First-principles data

Q: What does DFT (PBEsol) give for trigonal LaCaNaBr6 [P3, trigonal] (remark: doubtful)?
A: The harmonic mean of the directional hole effective masses is 0.836 mₑ.

Q: What does DFT (LDA) give for orthorhombic AlGa2NP2 [Imm2, orthorhombic]?
A: The harmonic mean of the directional hole effective masses is 0.222 mₑ.

Task: estimate the r2SCAN+rVV10 result for rhombohedral HgZn6S6Se [R3m, rhombohedral].
Answer: harmonic mean of the directional hole effective masses 0.539 mₑ

Q: What does DFT (PBEsol) give for tetragonal hafnium germanate [I41/amd, tetragonal]?
A: The harmonic mean of the directional hole effective masses is 2.311 mₑ, the modulus of rigidity (Hill average) is 91.61 GPa, the Hill Young's modulus EH is 240.9 GPa, the c11 is 384.9 GPa, the c12 is 83.35 GPa and the c13 is 143.9 GPa.

Task: estimate the LMBJ result for orthorhombic GaInBAs3 [Imm2, orthorhombic].
Answer: harmonic mean of the directional hole effective masses 0.175 mₑ

Task: estimate the DFT (PBEsol) result for Zn4SnSiO8 [I-4] (remark: doubtful).
Answer: harmonic mean of the directional hole effective masses 3.012 mₑ

Task: estimate the DFT (r2SCAN) result for tetragonal TlMgSb [P4/nmm, tetragonal].
Answer: harmonic mean of the directional hole effective masses 0.252 mₑ

Task: estimate the DFT (r2SCAN) result for hexagonal ZnMg2BN3 [P63/mmc, hexagonal].
Answer: harmonic mean of the directional hole effective masses 0.469 mₑ

Q: What does DFT (PBEsol) give for cubic AlAuTi [F-43m, cubic] (remark: doubtful)?
A: The harmonic mean of the directional hole effective masses is 1.839 mₑ.

Q: What does DFT (PBEsol) give for YLuPAsO8 [I-4m2]?
A: The harmonic mean of the directional hole effective masses is 3.272 mₑ, the modulus of rigidity (Hill average) is 63.25 GPa, the Hill Young's modulus EH is 165.8 GPa, the c11 is 262.9 GPa and the c12 is 40.97 GPa.

Q: What does DFT (LDA) give for orthorhombic PdMg2O4 [Cmmm, orthorhombic]?
A: The harmonic mean of the directional hole effective masses is 1.812 mₑ.

Q: What does PBEsol+U give for CdZn3Se3Te [R3m]?
A: The harmonic mean of the directional hole effective masses is 0.258 mₑ.

Q: What does DFT (r2SCAN) give for BaSr3Ca4Sb4 [Amm2] (remark: doubtful: the gap is so narrow that the bands may be inverted)?
A: The harmonic mean of the directional hole effective masses is 1.854 mₑ.

Q: What does DFT (LDA) give for monoclinic CdMg3O2S2 [C2, monoclinic]?
A: The harmonic mean of the directional hole effective masses is 3.130 mₑ.

Task: estimate the DFT (PBEsol) result for monoclinic Zr2Li4Se3S3 [Cm, monoclinic].
Answer: harmonic mean of the directional hole effective masses 0.597 mₑ

Task: estimate the rVV10 result for H2ScBr5 [P1] (remark: doubtful).
Answer: harmonic mean of the directional hole effective masses 1.983 mₑ

Task: estimate the rVV10 result for monoclinic InBiSb2Se6 [Cm, monoclinic] (remark: doubtful).
Answer: harmonic mean of the directional hole effective masses 0.327 mₑ

Task: estimate the AM05 result for tetragonal Ga2BP3 [I-4m2, tetragonal] (fixed Al2BP3 cell).
Answer: harmonic mean of the directional hole effective masses 0.238 mₑ

Task: estimate the vdW-DF3-opt2 result for hexagonal AgCsS [P63/mmc, hexagonal].
Answer: harmonic mean of the directional hole effective masses 0.188 mₑ

Q: What does DFT (r2SCAN) give for orthorhombic HgBe3S2Se2 [Fmm2, orthorhombic]?
A: The harmonic mean of the directional hole effective masses is 0.359 mₑ, the highest phonon frequency at q = 0 for the cell used in the calculation is 553.4 1/cm and the mixing enthalpy with respect to P-4m2 Be2SSe and P-4m2 Hg2SSe is 58.62 meV atom⁻¹.

Task: estimate the DFT (PBEsol) result for YAgF4 [P4/mmm] (remark: doubtful: two programs disagree under PBEsol).
Answer: harmonic mean of the directional hole effective masses 8.179 mₑ

Q: What does DFT (r2SCAN) give for rhombohedral Sc4HgAs4S [R3m, rhombohedral] (remark: doubtful: two programs disagree under PBEsol)?
A: The harmonic mean of the directional hole effective masses is 2.642 mₑ.

Task: estimate the DFT (PBEsol) result for LiTaIrIn [F-43m].
Answer: harmonic mean of the directional hole effective masses 0.317 mₑ, modulus of rigidity (Hill average) 82.39 GPa, Hill Young's modulus EH 214.3 GPa, c11 247.0 GPa and c12 144.9 GPa

Task: estimate the LDA (VWN) result for cubic potassium hexaiodotellurate [Fm-3m, cubic] (remark: doubtful).
Answer: harmonic mean of the directional hole effective masses 0.808 mₑ

Q: What does DFT (r2SCAN) give for MgZn3Se2Te2 [Cm]?
A: The harmonic mean of the directional hole effective masses is 0.304 mₑ.

Q: What does DFT (LDA) give for Sr4SnGeO8 [C2/m] (remark: doubtful)?
A: The harmonic mean of the directional hole effective masses is 1.372 mₑ.

Q: What does DFT (PBEsol) give for Ca3SbCl3 [Pm-3m]?
A: The harmonic mean of the directional hole effective masses is 0.342 mₑ, the modulus of rigidity (Hill average) is 22.60 GPa, the Hill Young's modulus EH is 55.84 GPa, the c11 is 84.48 GPa, the c12 is 10.49 GPa and the c44 is 16.07 GPa.

Task: estimate the rVV10 result for monoclinic V3NbO10 [Pm, monoclinic].
Answer: harmonic mean of the directional hole effective masses 2.154 mₑ, modulus of rigidity (Hill average) 40.63 GPa, Hill Young's modulus EH 107.2 GPa, highest phonon frequency at q = 0 for the cell used in the calculation 965.6 1/cm, Hill-averaged Poisson ratio 0.319 and polycrystalline longitudinal sound velocity 6.442 km/s

Q: What does TM give for monoclinic AlHgAgTe3 [Cm, monoclinic] (remark: doubtful)?
A: The harmonic mean of the directional hole effective masses is 0.148 mₑ.

Q: What does DFT (LDA) give for rhombohedral Be3Ba3AsP2H3 [R3, rhombohedral]?
A: The harmonic mean of the directional hole effective masses is 1.265 mₑ and the mixing enthalpy with respect to P3m1 BaBePH and P3m1 BaBeAsH is -0.061 meV atom⁻¹.

Task: estimate the DFT (r2SCAN) result for CaZnHf2O6 [Imm2].
Answer: harmonic mean of the directional hole effective masses 1.144 mₑ

Q: What does DFT (r2SCAN) give for orthorhombic Sr3GeO [Imma, orthorhombic]?
A: The harmonic mean of the directional hole effective masses is 0.130 mₑ and the highest phonon frequency at q = 0 for the cell used in the calculation is 348.6 1/cm.